First-principles data

formula, symmetry, system, theory, remark, result
amorphous In-Ga-O with In:Ga = 1:2, -, "O atom (bonded to 1 In and 2 Ga; 3.81 Å from the defect) at interstitial H (charge +1; as a hydroxyl; nearest metals Ga at 2.5 Å, In at 2.6 Å, Ga at 2.6 Å, In at 2.7 Å and In at 2.9 Å)", DFT (r2SCAN), "not checked against measurements; a learned potential made the glass; without the cell's charged background, about 0.2 eV higher per unit of positive charge; with the core hole its sign may differ", initial-state O 1s binding-energy shift (relative to its element's mean in the defect-free film) 0.06 eV; initial-state O 1s binding-energy shift (relative to the same atom without the defect) 0.11 eV
amorphous In-Ga-Zn-O (In:Ga:Zn = 4:1:1), -, "In atom (with a share of the trapped electrons; neighbours O at 2.15, 2.18, 2.24, 2.27 and 2.30 Å; nearest metal In at 2.86 Å; 3.89 Å from the defect) at interstitial H (charge -1; as a hydroxyl; nearest metals Zn at 2.4 Å, In at 2.6 Å, In at 2.7 Å, In at 3.0 Å and In at 3.3 Å)", r2SCAN ΔSCF, "not checked against measurements; a learned potential made the glass; metals trap two of the electrons, and in HSE06 such forms are almost never as stable as charge +1; includes a lasting rearrangement of the glass; without the cell's charged background, about 0.2 eV higher per unit of positive charge", core-level In 3d binding-energy shift (relative to its element's mean in the defect-free film) -0.31 eV
an extra H atom in amorphous TaC, -, "mean over cells, most stable site half filled in equilibrium with ideal H2 gas", DFT (r2SCAN), "not checked against measurements; the glass itself settled at a site, which makes this unsure; a learned potential made the glass", log10 of the gas pressure in bar (25 °C) -7.4; log10 of the gas pressure in bar (100 °C) -4.5; log10 of the gas pressure in bar (400 °C) 0.6
Mo2C, #60, "vacancy-mediated Ir diffusion, on Mo's site, paired with a vacancy of Mo, axes a < c < b, rich limits set by the pure elements or spontaneous vacancies, ignoring other compounds", PBEsol on r2SCAN geometries, the same calculation in r2SCAN missed its lab check; diffusion in real samples may be far faster, activation energy of diffusion with equilibrium vacancies (Mo-rich) 5.28 eV; activation energy of diffusion with equilibrium vacancies (C-rich) 4.97 eV
oxygen-vacancy–fluorine complex near the interface of SiO2-capped GaN(1-100), -, 0.7 Å into the amorphous SiO2 from interface 1, hybrid DFT (HSE06), one site in one model; this method missed its lab check, isotropic Ga-69 hyperfine coupling of the atom with the most spin (charge state 0) 2425.2 MHz
reaction HF* → F* + H* on Si-terminated TaSi2(10-12) precovered with 19.6 F per nm², -, 1.53 nm² cell, rev-vdW-DF2, "this method missed its lab check on clean surfaces' barriers; the surface itself rearranges; the layer rearranges into a lower form than its reference; the layer has a lower arrangement that the search missed; counts from the reactant's rearranged layer; the top may be too high, as its layer is in a higher form than the reactant's; may include a further rebuilding of the surface; a lower path, on which other bonds change too, may exist", activation barrier from the adsorbed reactant 2.18 eV
hafnon (HfSiO4), -, "complex formed by a F dopant on an O site and Si on the Hf site, charge -1, atom: O with 2 Si at 1.63 to 1.90 Å and 1 Hf at 2.23 Å, 1.9 Å from the defect", DFT (r2SCAN), -, Bader charge of O (ground state) -1.59 e; change in the Bader charge of O (from the perfect crystal) -0.11 e
a regular Si-O bond near the interface of HfO2/SiO2 on Si(110), -, "1.0 Å into the amorphous SiO2 from interface 1, the upper (110) face of Si against SiO2, total charge 0, reaction: among the atoms of Si-O + H2, a step that breaks H-H and forms O-H and Si-H", r2SCAN+rVV10, one path at one site in one model; may include a change elsewhere in the stack; the reactants have a lower arrangement; not checked against measurements, energy of the initial state relative to the neutral site alone and H2 in the gas 0.77 eV
Ge-Si bond breaking by F⁻(aq) in SiGe modeled as a GeH2(SiH3)-SiH3 cluster, -, "1 further explicit water, etchant at 1 mol/L, direct path with no adduct", LC-ωPBE-D3(BJ)/SMD//B3LYP-D4, this method missed its lab check; the change with temperature is unreliable; with so few waters the barrier may be far off; ωB97M-V's barriers for Ge and SiGe are far above those from measured etch rates, "log10 of the Eyring rate per bond in s⁻¹ (80 °C, 1 mol/L of etchant) -10.4"
gas-phase silylation Cu(iPr-amd) + SiHCl3 → Cu(SiCl3) + HiPr-amd, -, "HiPr-amd: N,N'-diisopropylacetamidine, iPr-amd: N,N'-diisopropylacetamidinate", PW6B95-D3(BJ)//ωB97X-D3(BJ), not checked against measurements; the saddle lies below the separated products, "activation enthalpy at 298 K (from separated reactants, singlet path) -42.3 kJ/mol"
RuCl3 adsorbed on Al/Ru-terminated RuAl(110), -, -, detailed balance with unit sticking on optB88-vdW//rev-vdW-DF2, "the same calculation in rev-vdW-DF2 missed its lab check on binding energies; some starts fell apart, so it may be short-lived", log10 of the desorption rate constant in s⁻¹ (200 °C) -32.0; log10 of the desorption rate constant in s⁻¹ (300 °C) -23.1; log10 of the desorption rate constant in s⁻¹ (400 °C) -17.0
saturated AlN(10-10) with one Al–NH2 bond per topmost Al and one N–H bond per topmost N, -, "band of the rock of NH2 bonded to Al and Hf (mixed with the antisymmetric Al-N stretch of NH bonded to three Al; one mode per cell) at the reacting site after the step N-H* + N-Hf(NH2)3* → (N)2Hf(NH2)2* + NH3 (earlier: HfCl4 binds at N-H and loses Cl as HCl, then NH3 replaces the grafted group's Cl with NH2, releasing HCl (three times)), 0.9 nm² cell", rev-vdW-DF2, not checked against measurements; the product may have lower forms, "infrared intensity (per cell, field normal to the surface) 0.0 km/mol"
As_2O≡Ga• near Al2O3 on cation-terminated In0.5Ga0.5As(001), -, "0.5 Å into the In0.5Ga0.5As from interface 1, the upper cation-terminated (001) face of In0.5Ga0.5As against Al2O3, total charge 0, reaction: Ga-H + H2O → Ga-OH + H2", r2SCAN+rVV10, one path at one site in one model; not checked against measurements, energy of the initial state relative to the neutral passivated site alone and H2O in the gas -0.63 eV; energy of the transition state relative to the neutral passivated site alone and H2O in the gas 0.56 eV
interstitial-type N defect near the boundary of non-crystalline SiO2 on non-crystalline InGaZnO4, -, "1.8 Å into the amorphous InGaZnO4 from interface 2, bonded to 1 Ga + 2 O at charge +3, bonded to 1 In + 1 O + 1 Si + 1 Zn at charge -1", hybrid DFT (HSE06), one site in one model; one charge is only metastable; the glass itself may hold the carrier; includes a wider rearrangement of the stack; its depth differs with its charge; this method missed its lab check, transition level above valence band of amorphous InGaZnO4 (0/-1) 3.17 eV; transition level below conduction band of amorphous InGaZnO4 (0/-1) -0.55 eV; transition level above valence band of amorphous SiO2 (0/-1) 4.33 eV; transition level below conduction band of amorphous SiO2 (0/-1) 3.14 eV
bare Ag(111) surface, -, "ordered monolayer of the sulfonic acid C10H5F17O3S (R-SO3H → RSO3* + ½ H2, R = 1H,1H,2H,2H-perfluorodecyl), 2.78 molecules per nm², 1 per cell", optB88-vdW on rev-vdW-DF2 geometries, this kind of calculation missed its lab check; such changes were mostly too negative; noisy by about 0.05 eV, change in work function on coating 0.95 eV
first transition state in the aqueous cleavage of the Si-As bond of SiH2(OH)-AsH2 (a cluster model of arsenic-doped silicon) by HF2⁻ with NH4⁺, -, "3 further explicit waters, etchant at 1 mol/L, its parts already together, associative path; at this point: Si-F forms and H transfer", B3LYP-D4/C-PCM, -, Si-As distance (bond to the leaving group) 2.428 Å; magnitude of the imaginary frequency 146 cm-1; Si-F distance (forming bond) 2.182 Å; angle between the forming bond and the bond to the leaving group 174 degrees
amorphous In-Ga oxide (In:Ga = 3:1), -, "In atom (bonded to 7 O; to 6 O without the defect; 2.70 Å from the defect) at interstitial H (charge +1; as a hydroxyl; nearest metals In at 2.7 Å, In at 2.7 Å, In at 2.8 Å, In at 2.9 Å and In at 3.0 Å)", DFT (r2SCAN), "not checked against measurements; a learned potential made the glass; includes a lasting rearrangement of the glass; without the cell's charged background, about 0.2 eV higher per unit of positive charge; with the core hole its sign may differ", initial-state In 1s binding-energy shift (relative to its element's mean in the defect-free film) -0.03 eV; initial-state In 1s binding-energy shift (relative to the same atom without the defect) 0.14 eV
RhAl, #221, Na dopant on an Al site, optB86b-vdW on r2SCAN geometries, not checked against measurements, solution energy (against bulk Na and bulk Al) 2.18 eV
TaC, #225, "Pd dopant on a C site, rich limits set by the pure elements or spontaneous vacancies, ignoring other compounds", DFT (r2SCAN), not checked against measurements, "solution energy (Ta-rich, Pd from bulk Pd) 3.42 eV; solution energy (C-rich, Pd from bulk Pd) 4.05 eV"
cubic Y2O3, -, "complex formed by a F dopant on an O site and an O-site vacancy, charge 0, spin 1/2, about C1 symmetry, nucleus: O with 4 Y at 2.22 to 2.32 Å, 4.41 Å from the atom with the most spin", r2SCAN on HSE06 geometries, in a test radical the isotropic part was over 25% off the all-electron value, isotropic ¹⁷O hyperfine coupling a -12.7 MHz; axial ¹⁷O hyperfine coupling b (A∥ = a + 2b) -2.34 MHz
amorphous InGaZnO4, -, "O atom (bonded to 2 In, 1 Ga and 1 Zn; to 1 In, 1 Ga and 1 Zn without the defect; 3.60 Å from the defect) at an O vacancy with one H 2.3 Å away (charge +1; as H on metal; the missing O was bonded to 1 In, 1 Ga and 2 Zn; the metals nearest to the vacant site are Ga at 2.0 Å, Zn at 2.2 Å, Zn at 2.4 Å, In at 3.0 Å and Ga at 3.1 Å)", DFT (r2SCAN), "not checked against measurements; a learned potential made the glass; without the cell's charged background, about 0.2 eV higher per unit of positive charge; with the core hole its sign may differ", initial-state O 1s binding-energy shift (relative to its element's mean in the defect-free film) -0.24 eV; initial-state O 1s binding-energy shift (relative to the same atom without the defect) 0.49 eV
quartz-type GeO2, -, "migration of the Ni interstitial, path: the lowest for long-range travel along one line, charge +2", DFT (PBEsol), a rival form or path lies close; not checked against measurements, migration volume (positive if pressure raises the barrier) 1.4 Å³
alpha-cristobalite SiO2 (101) surface carrying 4.9 × 10¹⁴ single silanols/cm², -, "band of the antisymmetric C-H stretch of CH3 bonded to Si (6 modes per cell) at the reacting site before the step O-SiMe3* + WF6 → O-WF5* + SiMe3F (earlier: SiMe3(NMe2) binds at O-H and loses NMe2 as HNMe2), 1.6 nm² cell", rev-vdW-DF2, such values missed their lab check in r2SCAN+rVV10, harmonic wavenumber (intensity-weighted mean) 3010 cm-1
gas-phase dissociative ionization e⁻ + Hf(NH2)(NMe2)2 → Hf(NH2)(NMe2) + NMe2⁺ (rearranged) + 2 e⁻, -, -, PBE0-D3(BJ)//ωB97X-D3(BJ), not checked against measurements, thermochemical threshold energy at 0 K 9.70 eV
Ag at the (11-22)[1-100] symmetric tilt grain boundary in hcp Ru, -, "substituting for Ru 1.2 Å from the boundary plane, one solute atom per 0.95 nm²", DFT (r2SCAN), this method missed its lab check, segregation energy from a substitutional site in bulk Ru (negative if bound) -0.25 eV
perovskite BaZrO3 with 1 Zr vacancy and 2 O vacancies in 8 formula units, -, "lowest arrangement found, stress-free, space group Pm", HSE06 on r2SCAN+rVV10 geometries, not checked against measurements, calculated band gap 4.13 eV
CH3 adsorbed on the Co/Si-terminated (100) surface of CoSi at an acetylacetonate precoverage of 2.6 nm⁻², -, "1.56 nm² cell, acac: acetylacetonate", rev-vdW-DF2, -, net Bader charge on the adsorbate -0.27 e; work function change on adsorption 0.01 eV; highest harmonic wavenumber of the adsorbate 3077 cm-1
ordered Sc0.125Al0.875N, #8, "Cd dopant on an Al site, an ordered alloy, on the 2a site with 4 N neighbours at a mean 1.91 Å", r2SCAN with HSE06 band edges, this method missed its lab check on levels, zero phonon line (electron capture at charge 0) 4.15 eV; relaxation energy (electron capture at charge 0) 0.47 eV; mean phonon energy (electron capture at charge 0) 76 meV; lower bound on the Huang Rhys factor (electron capture at charge 0) 6.2; classical barrier to nonradiative capture (electron capture at charge 0) 7.23 eV; emission width at 300 K (electron capture at charge 0) 0.47 eV
3C-SiC (F-43m) containing 1.5×10²¹ cm⁻³ of substitutional Se_C (3.12% of the C sublattice), -, "periodic array of neutral dopants, at the undoped r2SCAN lattice, no spin-orbit coupling", DFT (r2SCAN), not checked against measurements, Fermi level above the conduction band edge (undoped host with as many electrons in jellium) 0.963 eV
amorphous In-Ga-Zn-O (In:Ga:Zn = 1:3:2), -, "O atom (bonded to 2 Ga and 1 Zn at 1.82 to 1.97 Å), defect-free, quenched sample 6", LAK on r2SCAN geometries, such values missed their lab check; a learned potential made the glass, quadrupole coupling C_Q of ¹⁷O 5.37 MHz
"SiH4* → SiH3* + H* on Si-terminated RhSi(011) (MnP type, b < a < c) with 8.8 Cl nm⁻² preadsorbed", -, 1.58 nm² cell, RPBE//rev-vdW-DF2, the saddle is mainly another motion than the bond's breaking, reverse activation barrier from the separately adsorbed products 1.26 eV
4H-SiC, -, "complex formed by a vanadium dopant on a Si site and a Si-site vacancy, on the hexagonal site of Si and the quasi-cubic site of Si, net spin 1 μB at charge 0 and 2 μB at charge -1", DFT (r2SCAN), the same atoms are lower as another defect; the spin is unsure; may be a broken-symmetry spin state; such values missed their lab check, emission width at 0 K (electron capture at charge 0) 0.33 eV; emission width at 0 K (hole capture at charge -1) 0.32 eV